Calculated properties

Calculations on a free-standing 1.09 nm thick (112) film of NbP [I41md] (10 atomic layers, unlike faces with the top one Nb-terminated, with 3.4 N atoms/nm² adsorbed in an ordered layer on the top face) with r²SCAN (remark: magnetic here, unlike the bulk, perhaps spuriously) yield a relaxed interlayer spacing (layers 1 and 2 from the top) of 0.048 Å, a relaxed interlayer spacing (layers 2 and 3 from the top) of 1.955 Å and a relaxed interlayer spacing (layers 3 and 4 from the top) of 0.440 Å.
Calculations on an ordered monolayer of the alcohol C12H26O (R-OH → RO* + ½ H2, R = dodecyl) on clean aluminum (111) surface (4.15 molecules/nm², 2 per cell) with r²SCAN+rVV10 on rev-vdW-DF2 geometries (remark: this kind of calculation missed its lab check; such changes were mostly too negative; a thicker slab binds a little more weakly) yield a change in work function on coating of -0.88 eV.
With HSE06 ΔSCF on r²SCAN geometries, we obtain for an In atom (with a share of the trapped electrons; neighbours O at 2.07, 2.10, 2.17 and 2.27 Å; nearest metal In at 2.78 Å; 2.5 Å from the defect) at interstitial H (charge -1; as a hydroxyl; nearest metals In at 2.5 Å, In at 2.6 Å, In at 2.7 Å, In at 2.9 Å and In at 3.0 Å) in amorphous-phase In2O3 (remark: not checked against measurements; a learned potential made the glass; it may ionize in a larger cell; metals trap two of the electrons, and in HSE06 such forms are almost never as stable as charge +1; without the cell's charged background, about 0.2 eV higher per unit of positive charge) a core-level In 3d binding-energy shift (relative to its element's mean in the defect-free film) of -0.27 eV.
Calculations on the C_Si–Zr_Si complex in low quartz (O2Si) (charge +1, spin 1/2, about C1 symmetry, nucleus: Zr with 4 O at 1.90 to 2.07 Å, part of the defect, 2.98 Å from the atom with the most spin) with PBEsol on HSE06 geometries yield a quadrupole coupling eQVzz/h of ⁹¹Zr of 28.4 MHz and a net spin on the atom (in its Voronoi cell) of -0.002 electrons.